Computed values

formula; system; method; remark; E_ads for reactive adsorption from the gas phase (negative if exothermic) [eV]
3-hexyne adsorbed on amorphous SiO2 with 2.1 OSiMe3 and 2.1 OH per nm²; coverage 0.69 per nm², reacted: C7H13 (with CH3 from the surface, on Si); r2SCAN+rVV10; "not checked against measurements; one small patch, and a learned potential made the glass; the surface is metastable, as it has a lower form; other products may be lower"; -1.59
CF3 on a clean silicon (100) surface, p(2×2) reconstruction with asymmetric (buckled) dimers; coverage 0.85 per nm², reacted: split into CF2 (on Si) and F (on Si), 1 C-F bond opened; rev-vdW-DF2//r2SCAN+rVV10; "the same calculation in r2SCAN+rVV10 missed its lab check; other products may be lower"; -3.91